First-principles data

O-deficient site (V_O) with 2 H added, close to the a-HfO2/a-In2O3 interface, 0.6 Å into the amorphous In2O3 from interface 1
functional: r²SCAN
remark: one site in one model; a lower structure may be missing; the passivant doesn't stay bonded at the defect; binding against interstitial H probably comes from the glass's unlike sites, not an attraction; includes a wider rearrangement of the stack; not checked against measurements
BE (positive if bound) vs. 2 separate interstitial H 4.9 Å into a-In2O3, EF at the a-In2O3 gap centre: 0.34 eV